| compound | symmetry | case | theory | remark | result |
|---|---|---|---|---|---|
| MoN | Pnma | C trapped at a vacancy of N, C next to 6 Mo | r²SCAN+rVV10 on rescaled r²SCAN geometries | not checked against measurements | interstitial C–vacancy binding energy without zero-point correction (positive = attractive) 4.59 eV; trapping energy of interstitial carbon at the vacancy (positive if trapping is favourable, including r2SCAN zero-point energy) 4.59 eV |
| fluorinated α-Al2O3(0001), with 15.3 F per nm² | - | ligand transfer F* + SiBr4 → Br* + SiFBr3, which hands Br to a top Al atom (originally bonded to 3 O and 3 F), 1.37 nm² cell | ωB97M-V//r²SCAN+rVV10 | not checked against measurements; a surface atom is also pulled from its site | reaction energy with products still adsorbed, relative to the separated reactants 1.76 eV |
| adsorbed cyclo[CH(SiI2)CHCHCHCH] → adsorbed cyclopentadienyl + adsorbed SiI2 on NiSi(010), Ni/Si-terminated, axes b < a < c | - | - | harmonic transition-state theory on rev-vdW-DF2 | this method missed its lab check on barriers; the barrier may be far too high, as the path may not begin at the reactant's lowest pose | log10 of the reverse rate constant in s⁻¹ at 300 °C, per site at unit coverages 1.9 |
| clean (001) surface of monoclinic ZrO2 | - | ordered monolayer of the phosphonic acid C10H6F17O3P (R-PO(OH)2 → RPO3H* + H*, R = 1H,1H,2H,2H-perfluorodecyl, H* on a surface anion) | BEEF-vdW on rev-vdW-DF2 geometries | not checked against measurements; the surface may rebuild to a lower form; a small difference, which magnifies errors; at one density or more, protons moved, so the layer isn't quite the equation's product; at one density or more, includes a rearrangement of the surface | differential reaction energy per molecule from 2.48 to 3.73 molecules/nm² (negative = favorable) -3.1 eV |
| cubic Y2O3 | Ia-3 | N on O's site, net spin 1 μB at charge +2 and 0 μB at charge +1 | HSE06 | one charge is never the lowest (negative U); the spin is unsure; such values missed their lab check | 0 K emission peak width (FWHM) for capture of a CBM electron by the +2 charge state 0.58 eV |
| reaction of SiH(CH3)3 with CH3CH2OH to form Si(CH3)3(OCH2CH3) and H2 in the gas phase | - | - | CCSD(T)//ωB97X-D3(BJ) | the same calculation in ωB97M-V missed its lab check on activation energies | 298 K activation enthalpy for the singlet channel measured from the separated-reactant asymptote 143.6 kJ mol⁻¹ |
| InGaZnO4 (R3m) with Ta on 11.1% of the Ga sites (1.4×10²¹ cm⁻³) | - | crystal with Ga and Zn in separate layers, periodic array of neutral dopants, at the undoped r2SCAN lattice, site symmetry m, no spin-orbit coupling | LAK on r²SCAN geometries | the same calculation in HSE06 missed its lab check; another form is close in energy, and other methods may prefer it | calculated ΔEg (undoped host, same electron density, jellium background) 0.033 eV; shift of the absorption edge to higher energy in the dopant-free host with the same number of extra electrons in jellium 1.894 eV; conductivity effective mass of the undoped host with an equal electron concentration in jellium 0.623 mₑ; intraband plasma frequency of the pure host at equal electron doping with a homogeneous neutralizing background 2.46 eV |
| amorphous ternary oxide containing indium and zinc in a mole ratio of 5 to 1 | - | H atom (neighbours Zn at 1.77 Å (which has 3 O), Zn at 1.95 Å (3 O), In at 1.97 Å (5 O); nearest O at 2.88 and 2.92 Å) at an O vacancy holding one H (charge +1; as H on metal; the missing O was bonded to 1 In and 2 Zn; nearest metals Zn at 1.8 Å, Zn at 1.9 Å, In at 2.0 Å, In at 3.2 Å and In at 3.7 Å) | HSE06 on r²SCAN geometries | such values missed their lab check, which had only other elements; a learned potential made the glass | NQCC C_Q for ²H -0.041 MHz; asymmetry parameter η of the electric field gradient tensor 0.50 |
| dissociation of SiClN(C(CH3)(NCH3))(CH3)* into Me-amd* and SiCl* on Co/Si-terminated CoSi2(110) | - | Me-amd: N,N'-dimethylacetamidinate | rev-vdW-DF2 | this method missed its lab check | transition-state energy relative to the adsorbed reactant 0.36 eV |
| gaseous TeOBr2 | - | name: dibromooxotellurium | binary-encounter-Bethe (BEB) theory on G0W0 levels//ωB97X-D3(BJ) | not checked against measurements | electron-impact TICS at 100 eV 13.6 Å²; electron-impact TICS at 200 eV 10.4 Å²; electron-impact TICS at 500 eV 5.95 Å²; electron-impact TICS at 1000 eV 3.56 Å² |
| the reaction cyclo[CCH2CH2CHCHCH2CH2CH]* → cyclo[CCH2CHCHCHCH2CH2CH]* + H* on Al/Cu-terminated θ-CuAl2(101) | - | - | optB88-vdW//rev-vdW-DF2 | the same calculation in rev-vdW-DF2 missed its lab check | transition-state energy relative to the adsorbed reactant 0.97 eV |
| Si-doped GaSb (F-43m, 6.25% of Sb sites substituted, 1.1×10²¹ cm⁻³) | - | periodically arranged neutral impurities, cell dimensions from r2SCAN+rVV10 for the undoped crystal, no spin-orbit interaction | TASK on r²SCAN geometries | not checked against measurements | v_doped/v_undoped (band velocity at the Fermi surface, supercell folding corrected) 0.99; spectral weight of the unfolded band at the Fermi surface 99 %; silicon admixture in the band at the Fermi energy 2.8 %; projected weight of the undoped band on the atom to be replaced, at the Fermi surface 4.8 % |
| hydroxylated m-HfO2(-111) with terminal and bridging OH coverages of 2.3 and 2.3 nm⁻² | - | C atom (bonded to N and 3 C) of intact adsorbed tBuNH2, θ = 0.76 nm⁻² | PBEsol ΔSCF on r²SCAN+rVV10 geometries | its lab check passed, but had no case like this | BE(C 1s) relative to E_vac of the surface prior to adsorption (single-line experimental calibration) 291.33 eV |
| Al3Os2 | I4/mmm, No. 139 | isolated [100] wire in vacuum, 0.75 nm in diameter,, Al6Os4 per period, 10 atoms in total | RPBE on rescaled r²SCAN geometries | this method missed its lab check on elements' work functions | WF 4.21 eV |
| β-Si3N4(0001) with surface densities of 6.0 nm⁻² for NH2 and 6.0 nm⁻² for NH | - | band of the symmetric Mo-Cl stretch of Cl bonded to Mo (one mode per cell) at the reacting site before the step N-MoCl4* + NH3 → N-MoCl3(NH2)* + HCl (earlier: MoCl5 binds at N-H and loses Cl as HCl; one surface proton had also moved), A_cell = 1.5 nm² | r²SCAN+rVV10 | not checked against measurements; less sure, as it couples to atoms that were held | IR band intensity per simulation cell (electric field along the surface normal) 13 km/mol |
| (110) face of bare copper | - | ordered monolayer of the amine C10H6F17N (R-NH2 → RNH2*, R = 1H,1H,2H,2H-perfluorodecyl) | r²SCAN+rVV10 on rev-vdW-DF2 geometries | this kind of calculation missed its lab check | surface coverage that minimizes the energy per molecule (out of 2.79, 3.19 and 3.72) 2.79 molecules/nm² |
| IrCl(CO)3* → Ir(CO)3* + Cl* on Ir(111) precovered with 15.5 Zn/nm² | - | lateral cell area: 1.03 nm² | r²SCAN+rVV10//rev-vdW-DF2 | the same calculation in rev-vdW-DF2 missed its lab check on clean surfaces' barriers; it may split as it lands; DFT didn't follow the whole path | transition-state energy relative to the adsorbed reactant 0.19 eV |
| clean TiC(100) | - | ordered monolayer of the carboxylic acid C13H26O2 (R-COOH → RCOO* + ½ H2, R = dodecyl) | rev-vdW-DF2 | this kind of calculation missed its lab check | surface coverage that minimizes the energy per molecule (out of 3.57, 4.29 and 5.36) 4.29 molecules/nm² |
| low-density a-InGaZnO4 model with ρ = 5.53 g·cm⁻³ | - | In atom (with a share of the trapped electrons; neighbours O at 2.22, 2.23 and 2.26 Å; H at 1.82 Å; nearest metal In at 2.84 Å; 1.82 Å from the defect) at an O vacancy with one H 2.5 Å away (charge -1; as H on metal; the missing O was bonded to 4 In; the metals nearest to the vacant site are In at 1.9 Å, In at 2.0 Å, In at 2.5 Å, In at 2.7 Å and Ga at 3.6 Å) | r²SCAN | a learned potential made the glass; metals trap two of the electrons, and in HSE06 such forms are almost never as stable as charge +1; includes a lasting rearrangement of the glass | ns(defect) − ns(no defect) within the same atom's sphere 0.12 |
| AlV2C | P6_3/mmc, No. 194 | Sb interstitial (Sb_i) | r²SCAN | not checked against measurements; it pushes an atom of Al off its site | solution energy of Sb relative to bulk Sb 4.49 eV |
| amorphous In2O3 | - | O atom (bonded to 4 In; 3.80 Å from the defect) at an O vacancy (charge 0; the missing O was bonded to 3 In; nearest metals In at 1.9 Å, In at 2.0 Å, In at 2.3 Å, In at 2.5 Å and In at 3.4 Å) | r²SCAN | not checked against measurements; a learned potential made the glass; it may ionize in a larger cell; includes a lasting rearrangement of the glass; with the core hole its sign may differ | O 1s binding energy shift in the initial-state approximation, relative to the O mean in the pristine film 0.14 eV; O 1s binding energy shift without final-state effects, relative to the same atom in the absence of the defect -0.08 eV |
| lone titanium adatom on monolayer MoTe2 | - | - | HSE06+D3(BJ)//r²SCAN+rVV10 | the same calculation in r2SCAN+rVV10 missed its lab check on metal adatoms | E_ads (vs. isolated atom, negative = bound) -1.977 eV |
| bare Co(0001) | - | ordered monolayer of the phosphonic acid C18H39O3P (R-PO(OH)2 → RPO3H* + ½ H2, R = octadecyl), 4.76 molecules per nm², 1 per cell | optB88-vdW on rev-vdW-DF2 geometries | not checked against measurements | monolayer formation energy per molecule from the uncoated substrate and the vapor (negative values favorable) -3.89 eV |
| the aqueous cleavage of the Si-Si bond of SiH(OH)2-SiH3 (a cluster model of silicon) by NH2O⁻ | - | 3 further explicit waters, etchant at 1 mol/L, associative path | DLPNO-CCSD(T)/CBS//B3LYP-D4 plus ωB97M-V/SMD solvation | this method missed its lab check; the change with temperature is unreliable | log10(k_Eyring/s⁻¹) per bond at 80 °C with 1 mol/L etchant 7.2 |